First-principles data

MgO (space group Fm-3m), Mn on Mg's site, charge +2, 3 unpaired electrons, no free-carrier scattering, 1e20 defects/cm³; HSE06 (partly with r2SCAN force constants) + T-matrix and Boltzmann transport (remark: the same calculation in r2SCAN missed its lab check on dopants that give free carriers; leaves out scattering by the defect's spin or reorientation); average defect scattering rate of 2 THz phonons from mass contrast alone 0.17 ns⁻¹; average defect scattering rate of 3 THz phonons from mass contrast alone 1.1 ns⁻¹; average defect scattering rate of 4 THz phonons from mass contrast alone 5.8 ns⁻¹; average defect scattering rate of 6 THz phonons from mass contrast alone 120 ns⁻¹; average defect scattering rate of 8 THz phonons from mass contrast alone 42 ns⁻¹; average defect scattering rate of 12 THz phonons from mass contrast alone 17 ns⁻¹
4H-SiC, Li_Si, 4H polytype, quasicubic silicon site, -3 charge state, defect density 1 × 10²⁰ cm⁻³, without phonon-electron scattering; PBEsol (partly with r2SCAN force constants) + T-matrix and Boltzmann transport (remark: the same calculation in r2SCAN missed its lab check on dopants that give free carriers); average defect scattering rate of 2 THz phonons from mass contrast alone 0.044 ns⁻¹; average defect scattering rate of 3 THz phonons from mass contrast alone 0.22 ns⁻¹; average defect scattering rate of 4 THz phonons from mass contrast alone 0.67 ns⁻¹; average defect scattering rate of 6 THz phonons from mass contrast alone 3.1 ns⁻¹; average defect scattering rate of 8 THz phonons from mass contrast alone 13 ns⁻¹; average defect scattering rate of 12 THz phonons from mass contrast alone 74 ns⁻¹
monoclinic ZrO2 (space group P21/c), Sb on Zr's site, charge +1, no free-carrier scattering, 1e20 defects/cm³; HSE06 (partly with r2SCAN force constants) + T-matrix and Boltzmann transport (remark: the same calculation in r2SCAN missed its lab check on dopants that give free carriers; the host's anharmonic force constants fit less well than usual); average defect scattering rate of 1.5 THz phonons from mass contrast alone 0.060 ns⁻¹; average defect scattering rate of 2 THz phonons from mass contrast alone 0.22 ns⁻¹; average defect scattering rate of 3 THz phonons from mass contrast alone 2.0 ns⁻¹; average defect scattering rate of 4 THz phonons from mass contrast alone 8.0 ns⁻¹; average defect scattering rate of 6 THz phonons from mass contrast alone 8.9 ns⁻¹; average defect scattering rate of 8 THz phonons from mass contrast alone 7.4 ns⁻¹
wurtzite ZnO (space group P63mc), Ga on Zn's site, charge +1, no free-carrier scattering, 1e20 defects/cm³; r2SCAN + T-matrix and Boltzmann transport (remark: this method missed its lab check on dopants that give free carriers); average defect scattering rate of 1.5 THz phonons from mass contrast alone 0.0046 ns⁻¹; average defect scattering rate of 2 THz phonons from mass contrast alone 0.018 ns⁻¹; average defect scattering rate of 3 THz phonons from mass contrast alone 0.25 ns⁻¹; average defect scattering rate of 4 THz phonons from mass contrast alone 0.33 ns⁻¹
zinc-blende BAs, copper-on-boron substitution, charge -2, no free-carrier scattering, 1e20 defects/cm³; HSE06 (partly with r2SCAN force constants) + T-matrix and Boltzmann transport (remark: the same calculation in r2SCAN missed its lab check on dopants that give free carriers); average defect scattering rate of 1.5 THz phonons from mass contrast alone 0.12 ns⁻¹; average defect scattering rate of 2 THz phonons from mass contrast alone 0.43 ns⁻¹; average defect scattering rate of 3 THz phonons from mass contrast alone 3.4 ns⁻¹; average defect scattering rate of 4 THz phonons from mass contrast alone 25 ns⁻¹; average defect scattering rate of 6 THz phonons from mass contrast alone 21 ns⁻¹; average defect scattering rate of 8 THz phonons from mass contrast alone 10 ns⁻¹
β-Ga2O3 (space group C2/m), P on O's site, threefold (two tetrahedral Ga neighbors) O site, charge +1, P relaxed off the site, no free-carrier scattering, 1e20 defects/cm³; r2SCAN + T-matrix and Boltzmann transport (remark: this method missed its lab check on dopants that give free carriers); average defect scattering rate of 1.5 THz phonons from mass contrast alone 0.018 ns⁻¹; average defect scattering rate of 2 THz phonons from mass contrast alone 0.065 ns⁻¹; average defect scattering rate of 3 THz phonons from mass contrast alone 0.35 ns⁻¹; average defect scattering rate of 4 THz phonons from mass contrast alone 1.4 ns⁻¹; average defect scattering rate of 6 THz phonons from mass contrast alone 14 ns⁻¹
zinc-blende InP (space group F-43m), B on P's site, charge -2, no free-carrier scattering, 1e20 defects/cm³; PBEsol (partly with r2SCAN force constants) + T-matrix and Boltzmann transport (remark: the same calculation in r2SCAN missed its lab check on dopants that give free carriers); average defect scattering rate of 0.5 THz phonons from mass contrast alone 0.0018 ns⁻¹; average defect scattering rate of 1 THz phonons from mass contrast alone 0.037 ns⁻¹; average defect scattering rate of 1.5 THz phonons from mass contrast alone 0.36 ns⁻¹; average defect scattering rate of 2 THz phonons from mass contrast alone 1.5 ns⁻¹; average defect scattering rate of 3 THz phonons from mass contrast alone 0.22 ns⁻¹
α-Al2O3, Co_Al, neutral charge state, defect density 1×10²⁰ cm⁻³; PBEsol (partly with r2SCAN force constants) + T-matrix and Boltzmann transport (remark: the same calculation in r2SCAN missed its lab check); average defect scattering rate of 2 THz phonons from mass contrast alone 0.13 ns⁻¹; average defect scattering rate of 3 THz phonons from mass contrast alone 0.81 ns⁻¹; average defect scattering rate of 4 THz phonons from mass contrast alone 3.7 ns⁻¹; average defect scattering rate of 6 THz phonons from mass contrast alone 65 ns⁻¹; average defect scattering rate of 8 THz phonons from mass contrast alone 71 ns⁻¹; average defect scattering rate of 12 THz phonons from mass contrast alone 32 ns⁻¹
monoclinic HfO2 (space group P21/c, no. 14), C_Hf, 1×10²⁰ cm⁻³ neutral defects, carbon relaxed off-site into a vacancy–interstitial-like configuration; PBEsol (partly with r2SCAN force constants) + T-matrix and Boltzmann transport (remark: the same calculation in r2SCAN missed its lab check; the host's anharmonic force constants fit less well than usual); average defect scattering rate of 1.5 THz phonons from mass contrast alone 0.90 ns⁻¹; average defect scattering rate of 2 THz phonons from mass contrast alone 2.7 ns⁻¹; average defect scattering rate of 3 THz phonons from mass contrast alone 14 ns⁻¹; average defect scattering rate of 4 THz phonons from mass contrast alone 39 ns⁻¹; average defect scattering rate of 6 THz phonons from mass contrast alone 52 ns⁻¹; average defect scattering rate of 8 THz phonons from mass contrast alone 16 ns⁻¹
GaAs, Al_Ga, neutral charge state, defect density 1×10²⁰ cm⁻³; HSE06 (partly with r2SCAN force constants) + T-matrix and Boltzmann transport (remark: the same calculation in r2SCAN missed its lab check); average defect scattering rate of 0.5 THz phonons from mass contrast alone 0.0039 ns⁻¹; average defect scattering rate of 1 THz phonons from mass contrast alone 0.069 ns⁻¹; average defect scattering rate of 1.5 THz phonons from mass contrast alone 0.44 ns⁻¹; average defect scattering rate of 2 THz phonons from mass contrast alone 2.7 ns⁻¹; average defect scattering rate of 3 THz phonons from mass contrast alone 22 ns⁻¹; average defect scattering rate of 4 THz phonons from mass contrast alone 4.7 ns⁻¹
ZnInGaO4 (space group R3m, no. 160), Co_Ga, ordered configuration, charge state 0, spin S = 2/2, n_def = 1 × 10²⁰ cm⁻³; PBEsol (partly with r2SCAN force constants) + T-matrix and Boltzmann transport (remark: the same calculation in r2SCAN missed its lab check; leaves out scattering by the defect's spin or reorientation; the real, disordered material conducts heat much less well); average defect scattering rate of 0.5 THz phonons from mass contrast alone 0.00015 ns⁻¹; average defect scattering rate of 1 THz phonons from mass contrast alone 0.0023 ns⁻¹; average defect scattering rate of 1.5 THz phonons from mass contrast alone 0.012 ns⁻¹; average defect scattering rate of 2 THz phonons from mass contrast alone 0.036 ns⁻¹; average defect scattering rate of 3 THz phonons from mass contrast alone 0.087 ns⁻¹; average defect scattering rate of 4 THz phonons from mass contrast alone 0.58 ns⁻¹
cubic diamond (C), Nb_C, defect charge -1, spin moment 2 μB, concentration 1·10²⁰ cm⁻³, neglecting scattering by free electrons and holes; r2SCAN + T-matrix and Boltzmann transport (remark: this method missed its lab check on dopants that give free carriers; leaves out scattering by the defect's spin or reorientation); average defect scattering rate of 4 THz phonons from mass contrast alone 3.0 ns⁻¹; average defect scattering rate of 6 THz phonons from mass contrast alone 35 ns⁻¹; average defect scattering rate of 8 THz phonons from mass contrast alone 520 ns⁻¹; average defect scattering rate of 12 THz phonons from mass contrast alone 150 ns⁻¹; average defect scattering rate of 16 THz phonons from mass contrast alone 66 ns⁻¹; average defect scattering rate of 24 THz phonons from mass contrast alone 76 ns⁻¹
GaSb, B_Ga, neutral charge state, defect density 1×10²⁰ cm⁻³; HSE06 (partly with r2SCAN force constants) + T-matrix and Boltzmann transport (remark: the same calculation in r2SCAN missed its lab check); average defect scattering rate of 0.5 THz phonons from mass contrast alone 0.011 ns⁻¹; average defect scattering rate of 1 THz phonons from mass contrast alone 0.22 ns⁻¹; average defect scattering rate of 1.5 THz phonons from mass contrast alone 2.4 ns⁻¹; average defect scattering rate of 2 THz phonons from mass contrast alone 14 ns⁻¹; average defect scattering rate of 3 THz phonons from mass contrast alone 17 ns⁻¹
cassiterite (SnO2), Al_Sn, charge -1, defect conc. 1E20 cm-3, w/o free-carrier scattering; r2SCAN + T-matrix and Boltzmann transport (remark: this method missed its lab check on dopants that give free carriers); average defect scattering rate of 1.5 THz phonons from mass contrast alone 0.43 ns⁻¹; average defect scattering rate of 2 THz phonons from mass contrast alone 1.4 ns⁻¹; average defect scattering rate of 3 THz phonons from mass contrast alone 7.5 ns⁻¹; average defect scattering rate of 4 THz phonons from mass contrast alone 27 ns⁻¹; average defect scattering rate of 6 THz phonons from mass contrast alone 59 ns⁻¹; average defect scattering rate of 8 THz phonons from mass contrast alone 39 ns⁻¹
zinc-blende BP, Y_B, 1×10²⁰ cm⁻³ neutral defects, Y displaced from the lattice site after relaxation; r2SCAN + T-matrix and Boltzmann transport (remark: this method missed its lab check); average defect scattering rate of 1.5 THz phonons from mass contrast alone 0.25 ns⁻¹; average defect scattering rate of 2 THz phonons from mass contrast alone 0.91 ns⁻¹; average defect scattering rate of 3 THz phonons from mass contrast alone 7.4 ns⁻¹; average defect scattering rate of 4 THz phonons from mass contrast alone 58 ns⁻¹; average defect scattering rate of 6 THz phonons from mass contrast alone 210 ns⁻¹; average defect scattering rate of 8 THz phonons from mass contrast alone 81 ns⁻¹
c-In2O3, Ca_In, In(C2) site, q = -1, without phonon-carrier scattering, n_def = 1e20 cm⁻³; HSE06 (partly with r2SCAN force constants) + T-matrix and Boltzmann transport (remark: the same calculation in r2SCAN missed its lab check on dopants that give free carriers); average defect scattering rate of 0.5 THz phonons from mass contrast alone 0.0061 ns⁻¹; average defect scattering rate of 1 THz phonons from mass contrast alone 0.092 ns⁻¹; average defect scattering rate of 1.5 THz phonons from mass contrast alone 0.45 ns⁻¹; average defect scattering rate of 2 THz phonons from mass contrast alone 1.4 ns⁻¹; average defect scattering rate of 3 THz phonons from mass contrast alone 7.2 ns⁻¹; average defect scattering rate of 4 THz phonons from mass contrast alone 28 ns⁻¹
GaN, Pt_Ga, charge q = 0, 2S = 3, n_def = 1×10²⁰ cm⁻³; HSE06 (partly with r2SCAN force constants) + T-matrix and Boltzmann transport (remark: the same calculation in r2SCAN missed its lab check; leaves out scattering by the defect's spin or reorientation); average defect scattering rate of 1 THz phonons from mass contrast alone 0.16 ns⁻¹; average defect scattering rate of 1.5 THz phonons from mass contrast alone 1.0 ns⁻¹; average defect scattering rate of 2 THz phonons from mass contrast alone 4.7 ns⁻¹; average defect scattering rate of 3 THz phonons from mass contrast alone 94 ns⁻¹; average defect scattering rate of 4 THz phonons from mass contrast alone 84 ns⁻¹; average defect scattering rate of 6 THz phonons from mass contrast alone 34 ns⁻¹
diamond cubic Si (space group Fd-3m), Nb on Si's site, charge +1, Nb relaxed off the site, no free-carrier scattering, 1e20 defects/cm³; PBEsol (partly with r2SCAN force constants) + T-matrix and Boltzmann transport (remark: the same calculation in r2SCAN missed its lab check on dopants that give free carriers; from a small supercell, whose images affect the defect strongly); average defect scattering rate of 1 THz phonons from mass contrast alone 0.20 ns⁻¹; average defect scattering rate of 1.5 THz phonons from mass contrast alone 1.4 ns⁻¹; average defect scattering rate of 2 THz phonons from mass contrast alone 7.4 ns⁻¹; average defect scattering rate of 3 THz phonons from mass contrast alone 160 ns⁻¹; average defect scattering rate of 4 THz phonons from mass contrast alone 54 ns⁻¹; average defect scattering rate of 6 THz phonons from mass contrast alone 42 ns⁻¹
β-Si3N4 (space group P63/m, no. 176), Ca_Si, charge -2, defect conc. 1E20 cm-3, w/o free-carrier scattering; HSE06 (partly with r2SCAN force constants) + T-matrix and Boltzmann transport (remark: the same calculation in r2SCAN missed its lab check on dopants that give free carriers; this method makes the pure crystal's conductivity far too high); average defect scattering rate of 2 THz phonons from mass contrast alone 0.024 ns⁻¹; average defect scattering rate of 3 THz phonons from mass contrast alone 0.17 ns⁻¹; average defect scattering rate of 4 THz phonons from mass contrast alone 0.46 ns⁻¹; average defect scattering rate of 6 THz phonons from mass contrast alone 3.8 ns⁻¹; average defect scattering rate of 8 THz phonons from mass contrast alone 11 ns⁻¹; average defect scattering rate of 12 THz phonons from mass contrast alone 11 ns⁻¹
AlN, Pt_Al, charge q = 0, 2S = 3, n_def = 1×10²⁰ cm⁻³; PBEsol (partly with r2SCAN force constants) + T-matrix and Boltzmann transport (remark: the same calculation in r2SCAN missed its lab check; leaves out scattering by the defect's spin or reorientation); average defect scattering rate of 2 THz phonons from mass contrast alone 11 ns⁻¹; average defect scattering rate of 3 THz phonons from mass contrast alone 270 ns⁻¹; average defect scattering rate of 4 THz phonons from mass contrast alone 380 ns⁻¹; average defect scattering rate of 6 THz phonons from mass contrast alone 70 ns⁻¹; average defect scattering rate of 8 THz phonons from mass contrast alone 65 ns⁻¹; average defect scattering rate of 12 THz phonons from mass contrast alone 73 ns⁻¹
zinc-blende GeSi (space group F-43m), Er on Si's site, ordered model, charge +1, Er relaxed off the site, no free-carrier scattering, 1e20 defects/cm³; r2SCAN + T-matrix and Boltzmann transport (remark: this method missed its lab check on dopants that give free carriers; rough, as its electronic state depends on the k-points; the real, disordered material conducts heat much less well; sensitive to a small gap between the defect's levels); average defect scattering rate of 0.5 THz phonons from mass contrast alone 0.038 ns⁻¹; average defect scattering rate of 1 THz phonons from mass contrast alone 0.80 ns⁻¹; average defect scattering rate of 1.5 THz phonons from mass contrast alone 7.6 ns⁻¹; average defect scattering rate of 2 THz phonons from mass contrast alone 92 ns⁻¹; average defect scattering rate of 3 THz phonons from mass contrast alone 56 ns⁻¹; average defect scattering rate of 4 THz phonons from mass contrast alone 34 ns⁻¹
AlSb, C_Al, charge +1, defect conc. 1E20 cm-3, w/o free-carrier scattering; r2SCAN + T-matrix and Boltzmann transport (remark: this method missed its lab check on dopants that give free carriers); average defect scattering rate of 0.5 THz phonons from mass contrast alone 0.0010 ns⁻¹; average defect scattering rate of 1 THz phonons from mass contrast alone 0.019 ns⁻¹; average defect scattering rate of 1.5 THz phonons from mass contrast alone 0.18 ns⁻¹; average defect scattering rate of 2 THz phonons from mass contrast alone 0.98 ns⁻¹; average defect scattering rate of 3 THz phonons from mass contrast alone 1.6 ns⁻¹